Task: estimate the DFT (r2SCAN) result for orthorhombic NbAlF₅ (niobium aluminum fluoride) in Immm, orthorhombic (remark: doubtful: a missing or small moment may come from starting with too little spin, or none).
Answer: E_form -2.93 eV atom⁻¹

Task: estimate the DFT (r2SCAN) result for Cd4SnTe5 in R-3m.
Answer: E_form -0.38 eV atom⁻¹

Task: estimate the MACE-MPA-0 (machine-learned potential) result for monoclinic CrTiN₂ (chromium titanium nitride) in Cm, monoclinic.
Answer: E_form -1.00 eV atom⁻¹

Q: What does OFR2 give for rhombohedral intermetallic Hf₂MnCo₃ in R-3m, rhombohedral (remark: doubtful: it includes the strain energy of another functional's geometry)?
A: The E_form is -0.37 eV atom⁻¹.

Task: estimate the DFT-PBEsol result for Sc3SnN2 in P63/mmc.
Answer: E_form -1.66 eV atom⁻¹

Q: What does r²SCAN+D3(BJ)-ATM give for SrInAlS4 in P4/nbm?
A: The E_form is -1.56 eV atom⁻¹.

Q: What does MS2 give for monoclinic TaWO₅ (tantalum tungsten oxide) in C2/c, monoclinic (remark: doubtful: it includes the strain energy of another functional's geometry)?
A: The E_form is -2.41 eV atom⁻¹.

Q: What does DFT (r2SCAN) give for trigonal TaWSi₃C₅ in P3m1, trigonal?
A: The E_form is -0.04 eV atom⁻¹.

Q: What does hybrid DFT (HSE06) give for Au3AgIn3Bi2 in C2221?
A: The E_form is -0.10 eV atom⁻¹.

Q: What does PET-OMAD-S (machine-learned potential) give for rhombohedral Pb₂Zn₅S₇ (lead zinc sulfide) in R3m, rhombohedral?
A: The E_form is -0.65 eV atom⁻¹.

Task: estimate the DFT (r2SCAN) result for TiCo8 in I4/mmm (remark: doubtful: it includes the strain energy of another functional's geometry).
Answer: E_form -0.06 eV atom⁻¹

Task: estimate the DFT (r2SCAN) result for orthorhombic Ag₂SnS₂Te in Cmc2₁, orthorhombic.
Answer: E_form -0.25 eV atom⁻¹

Q: What does hybrid DFT (HSE06) give for orthorhombic HgSbTe₂ in Amm2, orthorhombic (remark: doubtful: it includes the strain energy of another functional's geometry)?
A: The E_form is -0.02 eV atom⁻¹.

Q: What does SCAN give for trigonal Mg₂HgZnTe₄ (magnesium mercury zinc telluride) in P3m1, trigonal?
A: The E_form is -0.64 eV atom⁻¹.

Task: estimate the PET-OMAD-S (machine-learned potential) result for cubic intermetallic IrRhZnAl in P-43m, cubic.
Answer: E_form -0.69 eV atom⁻¹

Q: What does MACE-MPA-0 (machine-learned potential) give for cubic intermetallic Co₃Ga in Fm-3m, cubic?
A: The E_form is -0.10 eV atom⁻¹.